First-principles data

1. K3GeSe3 (C2/m), neutral germanium vacancy defect (VGe), periodic cell with 28 atoms: DFT-r2SCAN mean radial displacement of the defect's first coordination shell (positive outward) -0.197 Å, maximum host-atom displacement 0.854 Å
2. Zn2Cd4S5Te (Cm), neutral cadmium vacancy defect (VCd) (site 2 of 4), periodic cell with 24 atoms: DFT-r2SCAN mean radial displacement of the defect's first coordination shell (positive outward) -0.016 Å, maximum host-atom displacement 0.170 Å
3. Sc3CoIn2 (P4/mmm), neutral Sc vacancy (12-fold site), 24-atom cell: DFT-r2SCAN mean radial displacement of the defect's first coordination shell (positive outward) -0.060 Å, maximum host-atom displacement 0.090 Å
4. Ir2FeMg (P4/mmm), neutral iron antisite on the iridium site (FeIr), periodic cell with 32 atoms: DFT-PBEsol mean radial displacement of the defect's first coordination shell (positive outward) -0.020 Å, maximum host-atom displacement 0.056 Å
5. HgCd2SeTe2 (C2), neutral mercury antisite on the tellurium site (HgTe), periodic cell with 24 atoms: DFT-PBEsol mean radial displacement of the defect's first coordination shell (positive outward) 0.083 Å, maximum host-atom displacement 0.501 Å
6. Ga2RhSr6 (P31m), neutral strontium vacancy defect (VSr) (12-fold site), periodic cell with 27 atoms: DFT-r2SCAN mean radial displacement of the defect's first coordination shell (positive outward) 0.358 Å, maximum host-atom displacement 0.517 Å
7. MgFePO5 (P1), neutral Fe vacancy, 32-atom cell: DFT-r2SCAN mean radial displacement of the defect's first coordination shell (positive outward) 0.099 Å, maximum host-atom displacement 0.967 Å
8. Ag3Au2 (C2/m), neutral gold vacancy defect (VAu), periodic cell with 30 atoms: DFT-r2SCAN mean radial displacement of the defect's first coordination shell (positive outward) -0.035 Å, maximum host-atom displacement 0.057 Å
9. Nb6Si5 (C2/c), neutral silicon vacancy defect (VSi) (next to 8 Nb and 2 Si), periodic cell with 44 atoms: DFT-r2SCAN mean radial displacement of the defect's first coordination shell (positive outward) -0.015 Å, maximum host-atom displacement 0.135 Å
10. Sn5Ge5Si6 (P3m1), neutral silicon vacancy defect (VSi) (site 3 of 6), periodic cell with 48 atoms: DFT-r2SCAN mean radial displacement of the defect's first coordination shell (positive outward) -0.468 Å, maximum host-atom displacement 2.089 Å
11. Sr15Ba (P4/mmm), neutral strontium vacancy defect (VSr) (site 1 of 7), periodic cell with 32 atoms: DFT-r2SCAN mean radial displacement of the defect's first coordination shell (positive outward) -0.034 Å, maximum host-atom displacement 0.071 Å
12. Sn3CaSe4 (Cmmm), neutral tin vacancy defect (VSn) (site 2 of 2), periodic cell with 32 atoms: DFT-r2SCAN mean radial displacement of the defect's first coordination shell (positive outward) 0.116 Å, maximum host-atom displacement 0.166 Å
13. K2B2Se7 (P-1), neutral selenium antisite on the boron site (SeB), periodic cell with 44 atoms: DFT-r2SCAN mean radial displacement of the defect's first coordination shell (positive outward) 0.553 Å, maximum host-atom displacement 0.820 Å
14. AgPt6Zr (P4/mmm), neutral platinum antisite on the silver site (PtAg), periodic cell with 32 atoms: DFT-r2SCAN mean radial displacement of the defect's first coordination shell (positive outward) -0.023 Å, maximum host-atom displacement 0.057 Å
15. Cd6SSe5 (P31m), neutral S-on-Se antisite (site 1 of 2), 36-atom cell: DFT-HSE06 mean radial displacement of the defect's first coordination shell (positive outward) -0.084 Å, maximum host-atom displacement 0.095 Å
16. HfFe6Ga6 (Immm), neutral Ga vacancy (site 3 of 3), 26-atom cell: DFT-r2SCAN mean radial displacement of the defect's first coordination shell (positive outward) -0.050 Å, maximum host-atom displacement 0.096 Å
17. Cd7PbS8 (Amm2), neutral cadmium vacancy defect (VCd) (site 3 of 4), periodic cell with 32 atoms: DFT-r2SCAN mean radial displacement of the defect's first coordination shell (positive outward) -0.065 Å, maximum host-atom displacement 0.249 Å
18. Y5Bi4Se (I4/m), neutral Y vacancy (next to 4 Bi and 2 Se), 30-atom cell: DFT-r2SCAN mean radial displacement of the defect's first coordination shell (positive outward) 0.011 Å, maximum host-atom displacement 0.236 Å
19. Ti2W3N5 (P-6m2), neutral W vacancy (site 1 of 2), 40-atom cell: DFT-r2SCAN mean radial displacement of the defect's first coordination shell (positive outward) 0.093 Å, maximum host-atom displacement 0.272 Å
20. CaNi2Ga (P63/mmc), neutral Ni-on-Ga antisite, 32-atom cell: DFT-r2SCAN mean radial displacement of the defect's first coordination shell (positive outward) -0.029 Å, maximum host-atom displacement 0.060 Å
21. YNa2KCl6 (R3), neutral chlorine vacancy defect (VCl) (site 1 of 2), periodic cell with 30 atoms: DFT-r2SCAN mean radial displacement of the defect's first coordination shell (positive outward) -0.017 Å, maximum host-atom displacement 0.099 Å
22. Zn8SSe7 (P3m1), neutral zinc vacancy defect (VZn) (site 3 of 8), periodic cell with 48 atoms: DFT-r2SCAN mean radial displacement of the defect's first coordination shell (positive outward) -0.108 Å, maximum host-atom displacement 0.136 Å
23. TiCdTeO6 (P312), neutral oxygen vacancy defect (VO), periodic cell with 27 atoms: DFT-r2SCAN mean radial displacement of the defect's first coordination shell (positive outward) 0.071 Å, maximum host-atom displacement 0.409 Å
24. Ga3Y (Pm-3m), neutral gallium vacancy defect (VGa), periodic cell with 32 atoms: DFT-r2SCAN mean radial displacement of the defect's first coordination shell (positive outward) -0.029 Å, maximum host-atom displacement 0.051 Å
25. W2NbZrN4 (P-6m2), neutral nitrogen vacancy defect (VN) (next to 3 W and 3 Zr), periodic cell with 32 atoms: DFT-r2SCAN mean radial displacement of the defect's first coordination shell (positive outward) -0.040 Å, maximum host-atom displacement 0.113 Å
26. Au3InSbBi (P2_1/m), neutral bismuth vacancy defect (VBi), periodic cell with 24 atoms: DFT-PBEsol mean radial displacement of the defect's first coordination shell (positive outward) 0.091 Å, maximum host-atom displacement 0.367 Å
27. Sc3As2Te (I4/mmm), neutral tellurium antisite on the arsenic site (TeAs), periodic cell with 30 atoms: DFT-r2SCAN mean radial displacement of the defect's first coordination shell (positive outward) 0.177 Å, maximum host-atom displacement 0.278 Å
28. Rb2Ba3Cu2Sb2S10 (C2/m), neutral Sb-on-S antisite (next to 1 Cu and 1 S), 38-atom cell: DFT-r2SCAN mean radial displacement of the defect's first coordination shell (positive outward) 0.130 Å, maximum host-atom displacement 0.306 Å
29. SnRh5 (Cmmm), neutral rhodium vacancy defect (VRh) (site 3 of 3), periodic cell with 36 atoms: DFT-r2SCAN mean radial displacement of the defect's first coordination shell (positive outward) -0.024 Å, maximum host-atom displacement 0.060 Å
30. Ni5AuSe8 (F-43m), neutral nickel vacancy defect (VNi) (4-fold site), periodic cell with 28 atoms: DFT-r2SCAN mean radial displacement of the defect's first coordination shell (positive outward) 0.121 Å, maximum host-atom displacement 0.123 Å
31. Ge10Si5C (P1), neutral silicon vacancy defect (VSi) (site 1 of 5), periodic cell with 32 atoms: DFT-r2SCAN mean radial displacement of the defect's first coordination shell (positive outward) -0.157 Å, maximum host-atom displacement 0.600 Å
32. Na2CsP (Pmmn), neutral phosphorus vacancy defect (VP), periodic cell with 32 atoms: DFT-r2SCAN mean radial displacement of the defect's first coordination shell (positive outward) 0.088 Å, maximum host-atom displacement 0.231 Å